In2NiLa (space group #65) / LDA / electronic DOS in a window of about ±0.2 eV centered on the Fermi energy: 0.707 states/eV per atom
SiGe7 (space group #25), +1% biaxial strain in the (100) plane / Tersoff (force field) / E_strain: 2.440 meV/atom / ⟨σ_∥⟩ (tension positive): 1.727 GPa
AgCu3As4S4 (space group Pm) / PET-OMat-S (machine-learned potential) / G_Hill: 22.90 GPa / modulus of elasticity (Hill average): 61.11 GPa
sodium silicide (space group #225) / PET-MAD-S 1.6 (machine-learned potential) / total energy with respect to the C2/c structure: 1032 meV/atom
AlNbO4 (space group P-4m2) / MACE-MPA-0 (machine-learned potential) / wavenumber of the lowest-lying optical phonon at the Brillouin zone centre (negative if imaginary): 31.52 cm^-1
Ge7S2Se5 (space group #71) / PET-MAD-S 1.6 (machine-learned potential) (remark: without LO-TO splitting) / highest phonon wavenumber at q = 0 (without LO–TO splitting): 229 cm^-1
Fe6GaIn (space group P4/mmm), at 10 GPa / PBEsol / electronic DOS in a window of about ±0.2 eV centered on the Fermi energy: 0.503 states/eV per atom / DOS spin polarization near E_F: -11.60 % / largest local spin magnetic moment μ_spin: 2.318 Bohr magnetons
lanthanum yttrium oxide (space group #156), +2.25% biaxial strain in the (10-10) plane, other dimensions held / WC / E_strain: 12.24 meV/atom / ⟨σ_∥⟩ (tension positive): 5.603 GPa
GaAsP2Se6 (space group #4), +2% biaxial strain in the (100) plane, other dimensions held / PBEsol / E_strain: 1.926 meV/atom / ⟨σ_∥⟩ (tension positive): 0.669 GPa
SnSiGe2 (space group #8) / PBE / atomic volume: 25.6 A^3/atom
ReW2TaSe8 (space group #25) / PBE+D3(BJ) / density ρ: 9.556 g/cm³ / average nearest-neighbor distance: 2.535 Å / a-axis length: 3.326 Å / cell length b: 12.46 Å / c lattice constant: 5.730 Å / ⟨d_NN⟩ (Re site, 6-fold coordination): 2.523 Å
BiLi2AsF12 (space group #2), +1% uniaxial strain along [001] / PBE / a-axis length: 5.283 Å / cell length b: 5.487 Å / c lattice constant: 9.250 Å / density ρ: 3.904 g/cm³ / average nearest-neighbor distance: 1.914 Å / min. Li–1NN distance: 2.006 Å
potassium dichloroargentate (space group #164) / r²SCAN / hole effective mass (harmonic mean over directions): 1.621 m₀
BiCuO3 (space group #167), at 6 GPa / LDA / calculated bandgap energy: 0.00 eV
rhombohedral silver bismuth selenide / r²SCAN / calculated min. direct gap: 1.182 eV
AlSi2NbO8 (space group #119) / LDA (remark: doubtful: it includes the strain energy of another functional's geometry) / ΔH_f: -3.02 eV atom⁻¹